Calculated properties

compound	symmetry	system	functional	remark	result
amorphous SiO₂ slab bearing 4.1 OH per square nanometer of surface	-	band of the rock of CH3 bonded to N (mixed with the antisymmetric deformation of CH3 bonded to N; Si-N stretch of N bonded to two C and Si; the highest in wavenumber of 4 such; one mode per cell) at the reacting site after the step O-H* + SiMe2(NMe2)2 → O-SiMe(NMe2)2* + CH4, 1.5 nm² surface cell	rev-vdW-DF2	not checked against measurements; one small patch, and a learned potential made the glass; the product may have lower forms	IR intensity per cell from the dynamic dipole normal to the surface 5.5 km/mol
Sb/GaN(101̄0) (single adatom, bare surface)	-	-	r2SCAN+rVV10	not checked against measurements	E_ads (vs. isolated atom, negative = bound) -2.364 eV
Ru(CO)₄(a) → Ru(CO)₃(a) + CO(a) on Al-terminated RuAl(100) with 1.9 adsorbed CH₃CH(CH₂)CH₃ per nm²	-	supercell area of 1.07 nm²	harmonic transition-state theory on r2SCAN+rVV10//rev-vdW-DF2	the same calculation in rev-vdW-DF2 missed its lab check on clean surfaces' barriers; may be too fast, as any rise to the separated fragments isn't counted	log10 of the reactive sticking coefficient at 300 °C, neglecting site blocking by the layer 0.0
a Ga dangling bond (backed by three N) near the interface of SiO2 on the polar faces of Al0.25Ga0.75N	-	0.6 Å into the Al0.25Ga0.75N from interface 1, the metal face, (0001), of Al0.25Ga0.75N against SiO2, total charge 0, reaction: among the atoms of Ga-H + H2O, a step that breaks Ga-H, Ga-O and O-H and forms Al-O, Ga-O and H-H	DFT-HSE06	one path at one site in one model; a more direct path may be much lower; may include a change elsewhere in the stack; not checked against measurements	ΔE_TS relative to a lone neutral passivated DB and H₂O gas -0.08 eV
non-crystalline In–Ga–Zn oxide with [In]:[Ga]:[Zn] = 1:1:2	-	Ga atom (bonded to 4 O; 3.15 Å from the defect) at interstitial H (charge -1; as H on metal; nearest metals Zn at 1.6 Å, Zn at 1.9 Å, Ga at 2.5 Å, Zn at 2.6 Å and Ga at 3.0 Å)	HSE06 on r2SCAN geometries	such values missed their lab check; a learned potential made the glass; usually not the lowest form at this charge	⁷¹Ga NMR quadrupolar coupling parameter C_Q -7.5 MHz
alpha-aluminium oxide	R3̄c, rhombohedral	La replacing Al paired with a missing O atom, charge +1, spin 1/2, about C1 symmetry, nucleus: La with 10 O at 2.15 to 3.00 Å, part of the defect, 2.99 Å from the atom with the most spin	r2SCAN on HSE06 geometries	the isotropic part lacks core polarization	A_iso(¹³⁹La) 579 MHz; lanthanum-139 axial hyperfine parameter b (with A∥ = a + 2b) 75.9 MHz
rutile germanium oxide	P4₂/mnm, tetragonal	Cu replacing Ge, charge 0, spin 3/2, about Cs symmetry, nucleus: Ge with 6 O at 1.82 to 1.97 Å, 2.95 Å from the atom with the most spin	PBEsol on HSE06 geometries	not a gapped ground state in this method	germanium-73 quadrupole coupling constant (QCC) 18.7 MHz; net spin within the atom's Voronoi cell -0.004 electrons
H at the Σ3(112)[11̄0] symmetric tilt GB in fcc Ir	-	interstitial dopant, areal concentration 5.52×10¹⁸ m⁻²	PBEsol with spin–orbit coupling + Landauer transport	the same calculation in r2SCAN missed its lab check on pure metals' clean boundaries; may not be converged	ΔRA relative to the clean boundary -0.050 fΩ m²; area-specific resistance 0.552 fΩ m²; electron reflection coefficient R (mean) 51.2 %; conductance per area from the Landauer formula 0.9284 ×10¹⁵ S/m²
reactant complex of the gas-phase ligand exchange Cu(acac)2 + SiH2I2 → Cu(acac)I + SiH2IOC(CH3)(CHC(CH3)(O))	-	doublet; acac: acetylacetonate	PW6B95-D3(BJ)//ωB97X-D3(BJ)	not checked against measurements	H − H(separated reactants) at 298 K -29.0 kJ mol⁻¹
the reaction N2H4* → NH2NH* + H* on Rh(211) precovered with 5.6 Cl per nm²	-	1.07 nm² cell	harmonic transition-state theory on RPBE//rev-vdW-DF2	the layer rearranges into a higher form than its reference, and a lower one may exist; any barrier to entering the layer is left out	log10 of the reactive sticking coefficient at 300 °C, neglecting site blocking by the layer -7.0
silicon dangling bond back-bonded to three oxygen atoms near the interface of SiO₂ with Si₀.₅Ge₀.₅(001) coherently strained to Si	-	3.6 Å into the amorphous SiO2 from interface 2, total charge 0, reaction: Si-H + H′2 → Si-H′ + HH′	DFT-r2SCAN	one path at one site in one model; an end point may not be fully relaxed; the same calculation in HSE06 missed its lab check	E_a,fwd 2.34 eV
amorphous phase of La₂Hf₂O₇	-	reaction La-O + HF → La-F + H-O of one molecule with one La-O bond, at a representative 2.55 Å La–O bond, with the attacked La coordinated by 8 O, and the leaving O by 1 Hf and 3 La at 90°, 102° and 103° to that bond	PBE0-D3(BJ) on r2SCAN+rVV10 geometries	a learned potential made the glass; the molecule falls apart with no barrier; the attacked bond doesn't fully break	calculated E_g(Γ) of the product cell 6.08 eV
Cu₂Al₃	P3̄m1, trigonal	isolated 1.43 nm thick (112̄0) slab, number of atomic layers N = 7	DFT-r2SCAN	this method missed its lab check on elements' work functions	workfunction ϕ 4.55 eV
chlorinated m-HfO₂(1̄11), Cl areal density 9.2 × 10¹⁴ cm⁻²	-	ligand transfer Cl* + HCOOH → HCOO* + HCl, which hands HCOO to a top Hf atom (originally bonded to 4 O and 3 Cl), 1.31 nm² supercell	ωB97M-V//r2SCAN+rVV10	not checked against measurements; includes the strain of a crowded layer	energy change of reaction at infinite separation of reactants and products, using the lowest-energy form of the surface found -0.50 eV
CH₃CH₂CH₂* → CH₃CHCH₂* + H* on Hf/N-terminated HfN(100)	-	-	RPBE//rev-vdW-DF2	-	forward activation barrier from the adsorbed reactant 1.07 eV
splitting of surface-bound SiH₃Cl into adsorbed SiH₃ and one chlorine adatom on the silicon-terminated (110) face of Mo₃Si precovered with 17.0 oxygen atoms per square nanometer	-	supercell area of 1.35 nm²	optB88-vdW//rev-vdW-DF2	the same calculation in rev-vdW-DF2 missed its lab check on clean surfaces' barriers; the layer has a lower arrangement that the search missed; the barrier may be too high, as the path starts above the reactants' lowest state; the surface itself rearranges; counts from the reactant's rearranged layer; the top may be too high, as its layer is in a higher form than the reactant's; the search may have missed a lower arrangement of the layer; may include a further rebuilding of the surface; it binds differently on the clean surface	transition-state energy relative to that on the clean surface, both referenced to the gas phase 3.64 eV
rutile titania	P4₂/mnm, tetragonal	Al replacing Ti paired with F replacing O, charge -1, spin 1/2, about C1 symmetry, nucleus: Ti with 6 O at 1.98 to 2.04 Å, with the most spin	r2SCAN on HSE06 geometries	not checked against measurements	⁴⁷Ti quadrupolar coupling constant 15.9 MHz
non-crystalline In–Ga–Zn oxide with [In]:[Ga]:[Zn] = 3:1:1	-	O atom (bonded to 2 In and 2 Ga at 1.84 to 2.64 Å), pristine structure from quench run 8	DFT-r2SCAN	such values missed their lab check; a learned potential made the glass	¹⁷O quadrupolar coupling constant C_Q 4.71 MHz; quadrupolar asymmetry parameter η_Q 0.26
Hf_Ga point defect close to the interface of amorphous HfO₂ on amorphous InGa₃Zn₂O₈	-	distance to interface 1 = 6.2 Å, in a-InGa₃Zn₂O₈, O coordination number 5	HISS	one site in one model; shallow levels aren't counted	thermodynamically stable charge state for all Fermi levels in the gap of amorphous InGa₃Zn₂O₈ 1 e
Si dangling bond (backed by two Si and one O) with As in place of the Si near the interface of SiO2 on Si0.75Ge0.25(001) strained to Si	-	Si₀.₇₅Ge₀.₂₅ side of interface 2, d = 0.8 Å	HISS	one site in one model; shallow levels aren't counted	equilibrium defect charge state across the full band gap of Si₀.₇₅Ge₀.₂₅ 0.00 e
Si	Fd-3m	cleavage through a sheet of interstitial Cu in the (111) plane, 1.95 Cu per nm² or 1 per 4 primitive cells of the plane, neutral cell, cut between atomic planes 2.36 Å apart	r2SCAN+rVV10 on r2SCAN geometries	not checked against measurements; may depend on the slab's thickness; less certain, as the guest may lift the face's reconstruction	change in relaxed work of separation per Cu atom (bulk-to-surface segregation energy, negative if embrittling) -1.44 eV; relative change in relaxed W_sep vs. the pure crystal -13.6 %
titanium monocarbide	Fm3̄m, cubic	vacancy-mediated migration of Sn, substitutional on the C site, paired with a C vacancy, chemical potentials limited by the elemental phases or spontaneous vacancy formation, competing compounds neglected	optB86b-vdW on r2SCAN geometries	the same calculation in r2SCAN missed its lab check; diffusion in real samples may be far faster	activation energy of diffusion with equilibrium vacancies, Ti-rich 2.78 eV; activation energy of diffusion with equilibrium vacancies, C-rich 3.65 eV
rock-salt tantalum monocarbide	Fm3̄m, cubic	W replacing Ta	DFT-r2SCAN	not checked against measurements	one third of the trace of the isotropic elastic dipole tensor, Tr(P)/3 (positive if the defect expands the lattice) -3.2 eV
cubic boron nitride	-	O replacing N paired with interstitial H, charge +1, spin 1/2, about C3v symmetry, nucleus: N with 4 B at 1.52 to 1.58 Å, 3.26 Å from the atom with the most spin, mean of 3 alike	DD-PBE0 on HSE06 geometries	this charge is never the stable one	isotropic hyperfine parameter A_iso of ¹⁴N 0.56 MHz; axial part b of the ¹⁴N hyperfine interaction (A∥ = a_iso + 2b) 0.28 MHz; C_Q(¹⁴N) -0.44 MHz; net spin within the atom's Voronoi cell 0.003 electrons